{"compound": "PrRb3Tb2Te6", "space_group": "C2/m, No. 12", "method": "r2SCAN+rVV10 shifted to the HSE06 gap", "RI (λ = 589 nm, ⊥ ab plane)": 2.58, "b-axis refractive index at 589 nm": 2.88, "refractive index along the a axis at 589 nm": 2.88}
{"compound": "Mg2MnPd5", "space_group": "Pbam, No. 55", "method": "r2SCAN", "largest sphere-integrated spin magnetic moment [Bohr magnetons]": 4.12, "mean spin splitting ⟨ΔE_s⟩ of the filled bands (topmost 1 eV) [eV]": 0.036, "mean spin splitting ⟨ΔE_s⟩ of the empty bands (lowest 1 eV) [eV]": 0.084, "max. current spin polarization P_max [%]": 9, "total energy of the lowest non-AM ordering minus that of the lowest AM ordering [meV per magnetic atom]": 6.2}
{"compound": "Sc5HfRh4", "space_group": "P4/mmm", "method": "r2SCAN", "net magnetic moment μ [Bohr magnetons per atom]": 0.00}
{"compound": "Ni2VSe3", "space_group": "P21/m", "method": "r2SCAN+rVV10", "largest sphere-integrated spin magnetic moment [Bohr magnetons]": 0.92}
{"compound": "Ag2F8ScSr", "space_group": "P-1, No. 2", "method": "r2SCAN", "splitting between the top valence band and the next same-spin band [eV]": 0.31}
{"compound": "Ti4Co7Ge6", "space_group": "Im-3m", "method": "r2SCAN", "formation enthalpy [eV/atom]": -0.43}
{"compound": "Ca2GeB2O7", "space_group": "P-421m", "method": "r2SCAN", "energy separation ΔE to the next valence band [eV]": 0.00}
{"compound": "PtSbSe", "space_group": "P213, No. 198", "method": "r2SCAN", "Se 4p electron count per atom (filled states)": 4.4, "normalized first moment of the occupied Se 4p projected density of states about E_F [eV]": -4.39}
{"compound": "BaCuV2O7", "space_group": "Pnma", "method": "r2SCAN", "slope of E_g versus pressure [meV/GPa]": 5.6, "theoretical dE_g/d ln V [eV]": -0.46, "theoretical derivative of the smallest direct gap with respect to ln V [eV]": -0.76, "logarithmic volume derivative of the magnetic moment": 0.03, "inverse volume compressibility [GPa]": 80.8}
{"compound": "BMgPd3", "space_group": "Cc, No. 9", "method": "r2SCAN", "average volume of magnesium atoms by Bader partitioning [Å^3]": 5.7, "average volume of palladium atoms by Bader partitioning [Å^3]": 18.9, "average volume of boron atoms by Bader partitioning [Å^3]": 7.1}
{"compound": "CaO8S2Sn", "space_group": "P-3m1, No. 164", "method": "r2SCAN", "valence-band hole effective mass within the ab plane [m0]": 2.9, "hole eff. mass (c direction) [m0]": 11}
{"compound": "C14H10O2N2Cl2", "space_group": "P-1, No. 2", "method": "r2SCAN+rVV10", "m*_DOS (electrons) [m0]": 2.7, "effective density of states at the conduction band edge at room temperature [per cm³]": 1.1e+20, "energy separation between the two lowest conduction bands [eV]": 1.44, "hole effective mass m_p* [m0]": 2.4, "density-of-states mass m_d* for holes [m0]": 5.4, "effective density of states in the valence band at room temperature [per cm³]": 3.1e+20}
{"compound": "CsMg4Sb3", "space_group": "P4/mmm, No. 123", "method": "r2SCAN+rVV10", "ΔE_hull [meV/atom]": 0.0, "cohesion energy [eV/atom]": 2.69, "mass density [g cm⁻³]": 3.90, "formation enthalpy with spin-orbit coupling [eV/atom]": -0.633}
{"compound": "InPdTi6", "space_group": "Pm-3, No. 200", "method": "r2SCAN", "C11 [GPa]": 205, "C12 [GPa]": 75.7, "C44 [GPa]": 49.5}
{"compound": "Ge3Pd2Sc", "space_group": "I4/mmm, No. 139", "method": "r2SCAN", "minimum palladium–germanium bond distance d_min [Å]": 2.38, "minimum scandium–germanium bond distance d_min [Å]": 3.01}
{"compound": "Rb2LiPuBr6", "space_group": "P21/c", "method": "r2SCAN+U", "minimum lithium–bromine bond distance d_min [Å]": 2.74, "minimum plutonium–bromine bond distance d_min [Å]": 2.87, "minimum rubidium–bromine bond distance d_min [Å]": 3.47}
{"compound": "I6InNa2Pu", "space_group": "R3, No. 146", "method": "r2SCAN+U", "ΔE_hull [meV/atom]": 23, "mass density [g cm⁻³]": 4.57}
{"compound": "Ba2CuNiZn6", "space_group": "Fm-3m, No. 225", "method": "r2SCAN", "minimum nickel–zinc bond distance d_min [Å]": 2.34, "minimum copper–zinc bond distance d_min [Å]": 2.41, "minimum barium–zinc bond distance d_min [Å]": 3.36}
{"compound": "HfN2TeTh", "space_group": "P21/m, No. 11", "method": "r2SCAN", "m*_DOS (electrons) [m0]": 1.7, "effective density of states at the conduction band edge at room temperature [per cm³]": 5.4e+19, "energy separation between the two lowest conduction bands [eV]": 0.00, "hole effective mass m_p* [m0]": 0.65, "density-of-states mass m_d* for holes [m0]": 1.3, "effective density of states in the valence band at room temperature [per cm³]": 3.7e+19}
{"compound": "Mn2Pt4Zn3", "space_group": "C2/m", "method": "r2SCAN", "modulus of rigidity (G) [GPa]": 57.4, "Young modulus [GPa]": 155, "Poisson's ratio": 0.35, "mass density [g cm⁻³]": 13.9, "inverse volume compressibility [GPa]": 172, "universal elastic anisotropy index": 0.87}
{"compound": "CoO6ScSr3", "space_group": "R-3c, No. 167", "method": "HSE06", "theoretical E_g [eV]": 4.60}
{"compound": "CaFrPS4", "space_group": "P21/m, No. 11", "method": "r2SCAN+rVV10 shifted to the HSE06 gap", "n(0)": 2.07, "ion-clamped dielectric constant": 4.28, "n(589 nm)": 2.13, "optical birefringence (λ → ∞)": 0.039, "birefringence at a wavelength of 589 nm": 0.047, "Abbe number": 23}
{"compound": "Rh3Te4", "space_group": "Fd-3m, No. 227", "method": "r2SCAN", "modulus of rigidity (G) [GPa]": 18.3, "Young modulus [GPa]": 51.9, "Poisson's ratio": 0.42, "mass density [g cm⁻³]": 8.22, "inverse volume compressibility [GPa]": 103, "universal elastic anisotropy index": 1.1}
{"compound": "NbO8P2Rb", "space_group": "P21/c, No. 14", "method": "r2SCAN", "average volume of rubidium atoms by Bader partitioning [Å^3]": 27.1, "average volume of niobium atoms by Bader partitioning [Å^3]": 9.3, "average volume of phosphorus atoms by Bader partitioning [Å^3]": 2.8, "average volume of oxygen atoms by Bader partitioning [Å^3]": 17.0}
{"compound": "NiIn6Bi2", "space_group": "P-62m", "method": "r2SCAN+rVV10", "remark": "elastically unstable", "C11 [GPa]": 59.6, "C12 [GPa]": 71.3, "C13 [GPa]": 41.2, "C33 [GPa]": 70.2, "C44 [GPa]": 14.9}
{"compound": "Hf2KN3", "space_group": "Cmcm, No. 63", "method": "HSE06", "theoretical E_g [eV]": 1.74}
{"compound": "Co3SiV2", "space_group": "P63/mmc, No. 194", "method": "r2SCAN", "free-carrier plasma frequency [eV]": 2.24, "RMS Fermi velocity [×10⁵ m/s]": 1.59, "bulk resistivity × electron mean free path [×10⁻¹⁶ Ω m²]": 17.2, "minimum plasma energy ħω_p [eV]": 1.67, "max. plasma freq. [eV]": 2.47, "ρ_0λ along the best axis [×10⁻¹⁶ Ω m²]": 14.2}
{"compound": "Ba2SeTe", "space_group": "Pmmn, No. 59", "method": "r2SCAN+rVV10", "m*_DOS (electrons) [m0]": 0.89, "effective density of states at the conduction band edge at room temperature [per cm³]": 2.1e+19, "energy separation between the two lowest conduction bands [eV]": 0.00, "hole effective mass m_p* [m0]": 0.72, "density-of-states mass m_d* for holes [m0]": 1.0, "effective density of states in the valence band at room temperature [per cm³]": 2.7e+19}
{"compound": "TaNiSe2", "space_group": "P21/c", "method": "r2SCAN+rVV10", "density of states at the Fermi energy including spin-orbit interaction [per eV per atom]": 0.27}
{"compound": "BeCs2O2", "space_group": "C2/m, No. 12", "method": "r2SCAN", "electron effective mass at 19° from the normal to the bc plane [m0]": 0.40, "conduction-band effective mass along b [m0]": 0.46, "m_e* (19° from [001]) [m0]": 0.47}
{"compound": "Sc5Ge2Sb", "space_group": "I4/mcm", "method": "r2SCAN", "formation enthalpy [eV/atom]": -0.89}
{"compound": "CeCs2Cu2Se4", "space_group": "C2/m, No. 12", "method": "r2SCAN+rVV10 shifted to the HSE06 gap", "theoretical onset–gap separation (E_onset − E_gap) [eV]": 0.24, "E_onset (direct absorption, α = 10/μm) [eV]": 1.94, "optical absorption coefficient for vertical transitions at a wavelength of 589 nm [per μm]": 16, "photovoltaic efficiency limit of a 0.5 μm film from direct optical transitions [%]": 25.4}